Calculated properties

Q: What does r²SCAN give for Sn2GePb in P-6m2?
A: The cell volume per atom is 34 Å³/atom.